{"compound": "LuNiZnGe2", "space_group": "I-4m2", "method": "GGA-PBEsol", "shear modulus μ [GPa]": 54, "Young's modulus E [GPa]": 141}
{"compound": "orthorhombic MnFeB4", "space_group": "Pmc21", "method": "r2SCAN meta-GGA", "maximum local magnetic moment [μ_B]": 0.70, "μ_0M_s [T]": 0.27, "abs(P(E_F)) [%]": 100, "min(E_non-FM) − E_FM [meV per magnetic atom]": 8}
{"compound": "Pd2Se2S", "space_group": "Pmmn", "method": "HSE06 hybrid DFT", "computed band gap E_g [eV]": 0.87}
{"compound": "orthorhombic CaTiO3", "space_group": "Pnma", "method": "r²SCAN with the gap of HSE06, with independent particles", "max. principal optical refractive index extrapolated to zero photon energy": 2.23, "Wemple–DiDomenico oscillator energy [eV]": 7.1}
{"compound": "rhombohedral Li3Zr4Ni4In3Pb", "space_group": "R3m", "system": "temperature: 300", "method": "Boltzmann equation in PET-OMat, on a structure that the potential relaxed and DFT didn't", "direction-averaged lattice thermal conductivity at 300 K from the phonon BTE with a machine-learning interatomic potential [W/(m K)]": 5.23, "phonon thermal conductivity in the direction of highest conductivity at 300 K from Boltzmann transport calculations with an ML potential [W/(m K)]": 5.26, "phonon thermal conductivity κ_ph in the direction where it is lowest, from the Boltzmann equation with an ML potential at 300 K [W/(m K)]": 5.21, "highest-to-lowest directional ratio of lattice thermal conductivity κ_l at 300 K obtained by solving the BTE with a machine learning potential (MLP)": 1.01, "mean phonon thermal conductivity κ_ph at 300 K for isotopically pure material (Boltzmann transport, machine-learned force field) [W/(m K)]": 5.44, "MLIP-predicted mean relative line width of the phonon modes at 300 K from the Peierls-Boltzmann equation [%]": 0.72}
{"compound": "monoclinic SbOCl2", "space_group": "Cm", "method": "HSE06+D3", "magnetic moment per atom [μB per atom]": 0.00}
{"compound": "cubic MgPtSn", "space_group": "F-43m", "method": "r2SCAN meta-GGA", "polarization-dependent reflectance difference (633 nm) [points]": 0, "imaginary part of the interband dielectric function averaged over 800–2500 nm": 21.0, "⟨σ_abs⟩/V over the 700–1350 nm band for a small sphere in H₂O [μm² per μm³]": 2.1, "⟨σ_abs⟩/V over the 400–700 nm band for a small sphere in H₂O [μm² per μm³]": 42.2}
{"compound": "Na2TlBi3", "space_group": "P-3m1", "method": "HSE06, intrinsic part, bands filled at 300 K", "σ_SH (HSE06) [ħ/e S/cm]": 304, "SHC for spin along the spin-current direction (HSE06) [ħ/e S/cm]": 71}
{"compound": "cubic Yb4Bi3", "space_group": "I-43d", "method": "GGA-PBEsol", "formation energy from the elements [eV atom⁻¹]": -0.87}
{"compound": "orthorhombic Ac2O2Te5", "space_group": "Cmcm", "method": "r2SCAN meta-GGA", "minimum principal-axis plasma energy ħω_p,min [eV]": 0.04, "ω_p,mid/ω_p,max (principal values)": 0.98, "flat-surface solar absorptance [%]": 32, "daylight transmittance at a film thickness of 10 nm [%]": 79, "quasi-static Q_LSPR (−ε_1/ε_2) at 633 nm": 7.83, "optical reflectance for 633 nm light [%]": 69}
{"compound": "body-centered cubic Ru", "system": "no spin", "method": "r²SCAN+rVV10", "formation energy from the elements [eV atom⁻¹]": 0.67}
{"compound": "tetragonal CuBS2(110)", "space_group": "P-4m2", "method": "r2SCAN meta-GGA", "surface energy [J/m²]": 0.39}
{"compound": "Si2TeS", "space_group": "P1", "system": "temperature: 900, bands: hse06, carriers: holes, doping: 19", "method": "r²SCAN's bands fitted to HSE06's (with spin-orbit coupling)", "E_g of the adopted band structure in HSE06 with spin-orbit interaction [eV]": 1.07}
{"compound": "Po2Te", "space_group": "C2/m", "method": "r2SCAN meta-GGA", "a-axis plasma frequency [eV]": 0.91, "plasma frequency ω_p along b [eV]": 0.96, "c-axis plasma frequency [eV]": 0.37}
{"compound": "RhSn", "space_group": "P-62m", "method": "r2SCAN meta-GGA", "bulk modulus B [GPa]": 147}
{"compound": "orthorhombic YSc2O4", "space_group": "Cmcm", "method": "GGA-PBEsol", "formation energy from the elements [eV atom⁻¹]": -3.47}
{"compound": "orthorhombic AlGe2As", "space_group": "Pmm2", "method": "r2SCAN meta-GGA", "shear modulus μ [GPa]": 49, "Young's modulus E [GPa]": 120}
{"compound": "tetragonal PdAg3H", "space_group": "P4/mmm", "method": "r²SCAN, from the Fermi surface", "mean plasma frequency [eV]": 5.51}
{"compound": "rhombohedral LiBa3CeMgCd4As7", "space_group": "R3m", "system": "temperature: 300", "method": "HSE06 hybrid DFT", "κ_L along the highest-κ_L direction (BTE, HSE06, 300 K) [W/(m K)]": 2.92, "κ_L,avg (300 K, isotopically pure, BTE, HSE06) [W/(m K)]": 2.50, "Γ_4ph/Γ_total of heat-carrying modes (300 K, BTE, HSE06) [%]": 5.7, "phonon MFP at 50% of cumulative κ_L at 300 K from the HSE06 Boltzmann transport equation [nm]": 32.2, "a-axis lattice thermal conductivity at 300 K (BTE, HSE06) [W/(m K)]": 2.92, "phononic thermal conductivity κ_ph parallel to the crystallographic b axis at 300 K from the BTE at the HSE06 level [W/(m K)]": 2.92}
{"compound": "monoclinic LiGe2Br5(20-1)", "space_group": "Cm", "method": "r²SCAN+rVV10", "surface energy [J/m²]": 0.16}
{"compound": "tetragonal CdZnSn2As4(110)", "space_group": "I-4", "method": "r²SCAN+rVV10", "surface energy [J/m²]": 0.73}
{"compound": "orthorhombic GeSiO4", "space_group": "Cmmm", "system": "temperature: 300", "method": "r2SCAN meta-GGA", "r2SCAN Boltzmann-transport lattice thermal conductivity κ_l along the best-conducting direction at 300 K [W/(m K)]": 68.51, "κ_L (avg., isotopically pure, 300 K, r2SCAN-BTE) [W/(m K)]": 54.96, "τ_4ph⁻¹/τ_tot⁻¹ for heat-carrying modes (r2SCAN-BTE, T = 300 K) [%]": 2.3, "phonon mean-free-path at a normalised accumulated thermal conductivity of 0.5 at 300 K (Peierls–Boltzmann equation, r²SCAN) [nm]": 64.1, "κ_lat along the a axis at 300 K from the phonon Boltzmann equation in r2SCAN [W/(m K)]": 48.34, "κ_lat,b (300 K, BTE, r2SCAN) [W/(m K)]": 40.88}
{"compound": "MnZnP7", "space_group": "P1", "method": "HSE06 hybrid DFT", "computed minimum vertical gap between the valence and conduction bands [eV]": 2.09}
{"compound": "hexagonal TaSi2(11-22)", "method": "r2SCAN meta-GGA", "surface energy [J/m²]": 2.29}